First-principles data

According to r²SCAN, CuZnHgBSe4 in I-4 (+1% strain along the [100] axis, no transverse cell relaxation) has a theoretical smallest direct gap of 0.460 eV.